At the hybrid DFT (HSE06) level, Zr on Al's site next to interstitial N in wurtzite AlN (P63mc) (charge +1, spin 1/2, about C1 symmetry, nucleus: N with 4 Al at 1.86 to 1.90 Å, 3.73 Å from the atom with the most spin) shows a ¹⁴N Fermi contact hyperfine constant of 5.46 MHz, a dipolar hyperfine coupling T of ¹⁴N (A∥ = A_iso + 2T) of 1.44 MHz, a ¹⁴N nuclear quadrupole coupling constant of -0.55 MHz, an asymmetry parameter η of 0.27, an atomic spin population (Voronoi partitioning) of 0.025 electrons and a s-projected spin magnetization within the atom's PAW sphere of 0.002 electrons.
At the r2SCAN on HSE06 geometries level, Mg on B's site next to a vacancy of B in BN (F-43m) (charge -1, spin 1/2, about C1 symmetry, nucleus: N with 3 B at 1.48 to 1.51 Å, 2.8 Å from the atom with the most spin) (remark: the ground state is unsure; in a test radical the isotropic part was over 25% off the all-electron value) shows a ¹⁴N Fermi contact hyperfine constant of 28.1 MHz and a dipolar hyperfine coupling T of ¹⁴N (A∥ = A_iso + 2T) of 12.1 MHz.
At the r2SCAN on HSE06 geometries level, a tin-for-gallium substitution next to the hydrogen interstitial in wurtzite gallium(III) nitride (P63mc) (charge +1, spin 1/2, about Cs symmetry, nucleus: N with 3 Ga at 1.95 to 1.97 Å and 1 Sn at 2.08 Å, 2.08 Å from the atom with the most spin) (remark: this charge is never the stable one; in a test radical the isotropic part was over 25% off the all-electron value) shows a ¹⁴N Fermi contact hyperfine constant of 38.2 MHz and a dipolar hyperfine coupling T of ¹⁴N (A∥ = A_iso + 2T) of 6.48 MHz.